{"formula": "amorphous InGaZnO4 (cooled at 270 K/ps)", "case": "O atom (bonded to 1 In, 2 Ga and 1 Zn at 1.81 to 2.35 Å), defect-free, quenched sample 7", "xc": "LAK on r²SCAN geometries", "remark": "such values missed their lab check; a learned potential made the glass", "¹⁷O quadrupolar coupling constant C_Q [MHz]": 2.13}